Calculated properties

We ran PBEsol ΔSCF on r2SCAN+rVV10 geometries on a surface Zn atom (bonded to 4 O, and to Cl of the adsorbate; 1.1 Å below the adsorbate-free surface's top heavy atom) beside intact adsorbed HfCl4 on ZnO(0001) (wurtzite, hydroxylated, 5.6 bridging OH/nm²) (coverage 0.92 × 10¹⁴ cm⁻²) (remark: its lab check passed, but had no case like this; the slab has an unscreened polarization field; the slab's own field lowers the top's lines by roughly 0.2 eV against the substrate's; a bond of the surface opens) and found that its core-level Zn 2p3/2 binding-energy shift (relative to the substrate's own line) is 0.26 eV.